Simulation summary

Formula	Symmetry	Case	Theory	Remark	Result
monoclinic ordered Mg0.625Zn0.375O	No. 6	-	rigid-ion Morse (force field)	-	cell volume per atom 12 Å³ per atom
(101)-oriented tetragonal Pd3ZnIn2 surface	No. 123	6.0 Å thick	hybrid DFT (HSE06)	-	electronic DOS in a window of about ±0.2 eV centered on the Fermi energy 0.378 states/eV per atom
monoclinic PtTeCl2	No. 11	substitutional bismuth impurity at the platinum site (Bi(Pt)), substituted fraction x = 1/8	vdW-DF-cx	-	total magnetic moment per cell 1 μ_B; maximum spin magnetic moment on a single atom 0.515 μ_B
(010)-oriented monoclinic Ir2Al8Ge surface	No. 12	14.2 Å thick	DFT (r2SCAN)	-	work function 4.3 eV
triclinic Al3PAsSb	No. 1	neutral phosphorus vacancy defect (v(P)) (site 1 of 2), 48-atom supercell, elemental reference states	DFT (PBEsol)	-	E_f 3.9 eV
monoclinic ordered Zn0.375Cd0.625S	No. 6	-	SevenNet-l3i5 (machine-learned potential)	-	bulk modulus B 59 GPa
(100)-oriented tetragonal WMnNi2 surface	No. 139	7.1 Å thick	DFT (PBEsol)	-	total magnetic moment per atom 0.6 μB/atom
Mg3IrCu2	P-3m1	neutral Ir vacancy, 48-atom cell, from the pure elements	MACE-MPA-0 (machine-learned potential)	-	E_f 0.8 eV
Ga4P3Sb	Cm	-	hybrid DFT (HSE06)	-	smallest interatomic separation 2.338 Å
cubic V6RhGa	No. 200	substitutional iron impurity at the rhodium site (Fe(Rh)), substituted fraction x = 1/4	hybrid DFT (HSE06)	-	ΔE_sub 2.3 eV
trigonal ordered W0.75Mo0.25S0.5SeTe0.5	No. 156	substitutional bromine impurity at the selenium site (Br(Se)) (site 3 of 4), substituted fraction x = 1/12	r2SCAN+D3(BJ)	-	a-axis lattice constant 3.325 Å; lattice constant c 26.31 Å; mean distance between the dopant and its 3 nearest neighbours 2.647 Å; ΔV/V (per-atom volumes) 0.269 %
trigonal HfW2O8	No. 164	-	HSE06+D3	-	a-axis lattice constant 5.845 Å; lattice constant c 6.198 Å; density 6.105 g/cm^3; average nearest-neighbour interatomic distance 1.790 Å; average spacing between adjacent layers 6.198 Å
(100)-oriented tetragonal SrZn2Ge2 surface	No. 129	8.7 Å thick	DFT-LDA	doubtful: it includes the strain energy of another functional's geometry	surface energy σ 0.9 J/m^2
orthorhombic ordered FrZn0.5Cd0.5Sb0.25As0.75	No. 44	-	hybrid DFT (HSE06)	-	heat of formation -0.4 eV per atom
(110)-oriented orthorhombic ordered Cd0.5Hg0.5Se0.5Te0.5 surface	No. 26	7.7 Å thick	HISS	-	valence band maximum below the vacuum level 6.0 eV
trigonal W2MoTe6	No. 156	neutral tellurium vacancy defect (v(Te)) (site 6 of 6), simulation box of 36 atoms	hybrid DFT (HSE06)	doubtful: the k-mesh, or the interpolation on it, may be too coarse	computed HOMO-LUMO energy gap ΔEHL 0.070 eV